First-principles data

[PBEsol] TiSn3O8 in Immm: volume = 11.8 Å³ per atom